Calculated properties

PO adsorbed on Rh(211) by optB88-vdW//rev-vdW-DF2 (remark: the same calculation in rev-vdW-DF2 missed its lab check) → reaction energy to form it from the gases H2O, PH3 and H2 -2.64 eV